{"formula": "Cl-terminated Ge(110)", "case": "reaction SiCl2(g) + Cl* → SiCl3* (insertion in a surface bond) at a surface Ge atom, 1.36 nm² cell", "xc": "r2SCAN+rVV10", "remark": "includes the strain of a crowded layer", "Si-Ge bond length of the newly formed bond in the product [Å]": 2.54, "Si-Cl bond length of the newly formed bond in the product [Å]": 2.03}
{"formula": "H/Si0.5Ge0.5(100)-(2×1) (two H per dimer, one on each atom)", "case": "reaction Ge-H* + Si2H6 → Ge-SiH2(SiH3)* + H2, 1.22 nm² cell", "xc": "r2SCAN+rVV10", "remark": "one random arrangement of the alloy", "length of the new Si-Ge bond in the product [Å]": 2.39}